First-principles data

When C on the O site in beta-gallium oxide in No. 12 (charge +4, on the O site with 3 Ga at 1.84 to 1.94 Å, atom: C with 3 O at 1.28 to 1.30 Å, part of the defect) is calculated with r²SCAN ΔSCF (remark: such values missed their lab check; less sure, as charge may have moved towards the hole), the C 1s XPS chemical shift vs. interstitial C (q = +4) is -0.19 eV and the final-state component of the C 1s CLS (vs. C_i with q = +4) is 0.15 eV.

We ran HSE06 ΔSCF on r²SCAN+rVV10 geometries on a C atom (bonded to 3 H and N; one of 6 alike) of intact adsorbed ZrCp(NMe2)3 on bare non-crystalline InGaZnO₄ (coverage 0.86 per nm²) (remark: not checked against measurements; one small patch, and a learned potential made the glass; at best metastable, as a reacted form is lower) and found that its shift in C 1s binding energy from that of C bonded to 3 H and N in tris(dimethylamido)cyclopentadienylzirconium vapour is 0.43 eV.

We ran r²SCAN ΔSCF on r²SCAN+rVV10 geometries on a C atom (bonded to 2 H, O and C) of intact adsorbed BuOH on bare Mo(110) (coverage 0.89 per nm²) (remark: not checked against measurements) and found that its core-level C 1s binding-energy shift (relative to C bonded to 2 H, O and C in gaseous BuOH, after adding the adsorbate-free surface's work function) is -0.64 eV, its initial-state part of the C 1s shift (relative to C bonded to 2 H, O and C in gaseous BuOH, after adding the adsorbate-free surface's work function) is 1.71 eV and its final-state (screening) part of the C 1s shift (relative to C bonded to 2 H, O and C in gaseous BuOH, after adding the adsorbate-free surface's work function) is -2.35 eV.

When an interstitial H atom neighboring B on the Si site in 4H-silicon carbide (4H polytype, charge 0, on the Si site with 4 C at 1.89 to 1.90 Å, atom: C with 1 H at 1.09 Å and 3 Si at 1.86 Å, 1.1 Å from the defect) is calculated with PBEsol ΔSCF on r²SCAN geometries (remark: such values missed their lab check; it made C-H's shift too negative; r2SCAN's shift here is over 25% off that measured for like bonds), the carbon 1s core-electron binding energy minus its value at the same site in the defect-free lattice is 0.00 eV and the C 1s core-level binding energy shift relative to the average over C sites in the perfect crystal is -0.02 eV.